Within r²SCAN on HSE06 geometries, the Al_Hf–F_O complex in orthorhombic hafnium dioxide [#29] (charge -1, spin 1/2, on the O site with 3 Hf at a mean 2.10 Å, about C1 symmetry, nucleus: Hf with 7 O at 2.05 to 2.23 Å, 3.42 Å from the atom with the most spin) (remark: hardly checked against measurements for such a metal; this charge is never the stable one; the electron may be partly the host's own; the orbital term is left out, and may be large; the isotropic part lacks core polarization) is found to have a Hf-177 isotropic HFCC of 29.3 MHz and an axial part (A∥ − A_iso)/2 of the ¹⁷⁷Hf hyperfine tensor of -0.88 MHz.